Computed values

When ordered CsNbI1.5Br1.5 (Amm2, orthorhombic) is calculated with HSE06@PBE, the calculated smallest direct gap is 1.644 eV.